Computed values

DFT (LDA) run on L12 Fe3Ge finished: lowest Γ-point phonon frequency excluding acoustic modes (imaginary reported as negative) = 177.4 cm^-1
HSE06@PBE run on Ba2LaSbO6 (R-3), +0.75% shear strain between [1-100] and [11-20] (remark: doubtful: the k-points may have missed a band edge, or a crossing of bands) finished: calculated VBM–CBM gap = 5.93 eV
DFT-PBE run on Pd-Ag-Cu compound PdAgCu2 (P4/mmm) finished: ΔHf = -0.04 eV per atom
PET-OMat-S (machine-learned potential) run on ordered WS1.5Se0.5 (P3m1) (remark: doubtful: it includes the strain energy of another functional's geometry) finished: ΔHf = -0.72 eV per atom